- Al3AsSb2 (space group P3m1), +3% strain along the [0001] axis, no transverse cell relaxation: DFT-PBEsol elastic strain energy 8.265 meV atom⁻¹, stress along the uniaxial loading direction (positive for tension) 3.243 GPa
- C2HfSi (space group R3m), uniaxially strained by +2% along [0001]: DFT-PBEsol elastic strain energy 5.051 meV atom⁻¹, stress along the uniaxial loading direction (positive for tension) 6.396 GPa
- 2H-S2Sn, (0001)-plane biaxial strain: +1.5%: MACE-MPA-0+D3(BJ) (machine-learned potential) elastic strain energy 5.414 meV atom⁻¹, average of the two in-plane principal stresses (tension taken as positive) 2.514 GPa
- H4Na2Pt (space group I4/mmm), (001)-plane biaxial strain: +2%: PET-OMAD-S (machine-learned potential) elastic strain energy 1.787 meV atom⁻¹, average of the two in-plane principal stresses (tension taken as positive) 1.044 GPa
- BGaP2 (space group R3m), (0001)-plane biaxial strain: +1%: PET-MAD-S 1.6+D3(BJ) (machine-learned potential) elastic strain energy 2.275 meV atom⁻¹, average of the two in-plane principal stresses (tension taken as positive) 2.351 GPa
- GeSi3 (space group P3m1), -2% biaxial strain in the (0001) plane: Tersoff (force field) elastic strain energy 11.01 meV atom⁻¹, average of the two in-plane principal stresses (tension taken as positive) -4.372 GPa
- ordered Ga0.5Al0.5N (space group P3m1), +3% (0001) biaxial strain, out-of-plane dimension fixed: rSCAN elastic strain energy 30.14 meV atom⁻¹, average of the two in-plane principal stresses (tension taken as positive) 14.13 GPa
- cubic SeZn, (001)-plane biaxial strain: +1.6%: PET-MAD-S 1.6 (machine-learned potential) elastic strain energy 2.990 meV atom⁻¹, average of the two in-plane principal stresses (tension taken as positive) 1.264 GPa